Simulation summary

Within DFT (r2SCAN), neutral V_Si (site 7 of 7) in ordered Ge0.125Si0.875 (Pmn21, orthorhombic) (in the silicon-rich limit, using a cell of 32 atoms) is found to have a formation energy of 3.20 eV.
Within rMS-RPBEl, Bi_Mn in L12 MnPt3 (Pm-3m, cubic) (on 1 of 8 sublattice sites) (remark: doubtful) is found to have a density of states within about 0.4 eV of the Fermi level of 0.689 states/eV per atom.
Mg8O2AsS5 (Cc, monoclinic) (middle impurity pair) was studied in PBEsol+D3, where its net spin moment of the cell equals 2 μB and its largest spin moment on one atom equals 0.600 μB.
The (10-10) surface of Sn2NiF6 (P-3) (20.3 Å film) was studied in HSE03, where its electron affinity equals 2.79 eV.
Within HISS, the (110) face of La4As2TeS (Imma, orthorhombic) (slab thickness = 9.2 Å) is found to have a computed band gap of 0.00 eV.
Within DFT (r2SCAN), Rh_Al in Pt3Al (P4/mbm, tetragonal) (on 1 of 8 sublattice sites) is found to have a density of states within about 0.4 eV of the Fermi level of 0.779 states/eV per atom.
The (10-10) face of Zn3S2Te (P63mc, hexagonal) (slab thickness = 10.3 Å) was studied in DFT (PBEsol), where its surface energy equals 0.58 J/m2.
Within DFT (r2SCAN), the (11-20) surface of YRhAl4Ge2 (R-3m) (6.1 Å film) is found to have a mean distance to the nearest neighbour of 2.545 Å, a distance between the film's outermost nuclei of 4.452 Å and a shortest distance between two atoms of 2.431 Å.
Within DFT (PBEsol), Ta_Mo in Ca2ScMoO6 (C2/m, monoclinic) (on 1 of 4 sublattice sites) is found to have a substitution energy of -3.58 eV.
Within PET-OMat-S (machine-learned potential), P_Se (site 2 of 3) in Na2GeSe3 (P21/c, monoclinic) (on 1 of 12 sublattice sites) is found to have a substitution energy of 2.24 eV.
Within MS1, HfNbCN (P3m1) (remark: doubtful: it includes the strain energy of another functional's geometry) is found to have a formation energy of -1.06 eV/atom.
Within MACE-MPA-0 (machine-learned potential), a neutral Al vacancy in La3AlO (Pm-3m) (40-atom cell, from the pure elements) is found to have a formation energy of 2.24 eV.